## Si(110) slab with a single H atom adsorbed on every top-layer atom, band of the umbrella of CH3 bonded to Si (3 modes per cell) at the reacting site after the step Si-H* + SiMe3(NMe2) → Si-SiMe3* + HNMe2, lateral cell size 1.3 nm²
r2SCAN+rVV10 results
remark: the product may have lower forms
harmonic wavenumber of the band's lowest mode: 1254 cm-1
harmonic wavenumber of the band's highest mode: 1266 cm-1
harmonic wavenumber (as seen by a field normal to the surface): 1265 cm-1
harmonic wavenumber (as seen by a field parallel to the surface): 1256 cm-1